DFT results

CrTiOBr7 in Fmm2; DFT-PBE; heat of formation -1.05 eV per atom
CoPa₂O₆ in I4/mmm; r2SCAN+U; heat of formation -3.34 eV per atom
RbHgSb in P6̄m2; HSEsol; heat of formation -0.43 eV per atom
Mn3WO6 in R-3; r2SCAN+U; heat of formation -2.13 eV per atom
Cs₂Mn₂V₂O₉ in R3̄m; r2SCAN+U; heat of formation -2.23 eV per atom
NaMn₂O₃(OH) in P2₁/m; r2SCAN+U+rVV10; heat of formation -1.85 eV per atom
SbBO₃ in R3c; r2SCAN+D4; heat of formation -1.94 eV per atom
Cd3TeO6 in P21/c; r2SCAN+rVV10; heat of formation -1.37 eV per atom
Li₃TlSnSe₄ in P4̄3m; DFT-r2SCAN; heat of formation -0.90 eV per atom
Th₆PdSi₂ in I4/mcm; DFT-r2SCAN; heat of formation -0.49 eV per atom
YCoB₂ in Pnma, nonmagnetic calculation; DFT-r2SCAN; heat of formation -0.49 eV per atom
MgIn₂Po₄ in I4̄2m; r2SCAN+rVV10; heat of formation -0.41 eV per atom